First-principles data

Pb₈AuLiRh₂ [P422] by PBE+rVV10L (remark: doubtful: it includes the strain energy of another functional's geometry) → mixing enthalpy with respect to I422 RhAuPb₄ and I422 RhLiPb₄ 2.635 meV per atom